Q: What does CHGNet 0.3.0 (machine-learned potential) give for RbLaTiO₄ (No. 107) (-2.4% (100) biaxial strain)?
A: The cell volume per atom is 17 Å3/atom.

Q: What does PET-OMAD-S (machine-learned potential) give for GeSi₃ (No. 10) (uniaxially strained by -1% along [100])?
A: The softest optical mode frequency at q = 0 (negative if unstable) is 65.70 cm-1.

Task: estimate the rev-vdW-DF2 result for Mo₃VTe₈ (No. 187) (biaxially strained by +3% in the (0001) plane, cell otherwise fixed).
Answer: computed bandgap 0.0 eV

Task: estimate the DFT-LDA result for AlBNSb (No. 187).
Answer: cell volume per atom 16 Å3/atom

Task: estimate the DFT (PBE) result for cubic NaAsF₆ (in the unit cell of NaPF₆) (remark: doubtful).
Answer: hole effective mass (harmonic mean over directions) 4.975 m_e

Q: What does SevenNet-l3i5 (machine-learned potential) give for HfSnSi2O8 (I-4m2) (remark: without LO-TO splitting)?
A: The top zone-centre optical mode is 968 cm-1.

Q: What does PET-OMat-S (machine-learned potential) give for ScInN₂ (No. 166) (biaxially strained by -2.4% in the (0001) plane, cell otherwise fixed)?
A: The strain energy is 20.54 meV/atom and the mean in-plane normal stress in the tension-positive convention is -11.82 GPa.

Q: What does DFT-LDA give for Sr₂ZnN₂ (No. 139) (+2% (100) biaxial strain) (remark: doubtful)?
A: The hole effective mass (harmonic mean over directions) is 0.743 m_e.